DFT results

formula; system; functional; remark; result
O vacancy near the Si(110)/nitrided SiO2 interface; depth 0.6 Å from interface 1 into amorphous SiO2, site bonded to 2 Si, E_F at VBM(Si), relative to gas-phase O2 molecules; HSE06 hybrid DFT; "one site in one model; not checked against measurements"; ΔE_f, charge state 0 4.23 eV
antipolar o-Hf0.5Zr0.5O2 (Pbca) with 6.25% of cation sites occupied by Y and 6.25% by P; σ = 0, single SQS configuration, Hf14Zr14Y2P2O64; HSE06 on r2SCAN+rVV10 geometries; not checked against measurements; "highest occupied electronic level measured from that of the polar Pca2_1 structure, with energies lined up at the anions 0.17 eV; ΔE_C relative to the polar Pca21 phase (aligned at the anions) -0.16 eV"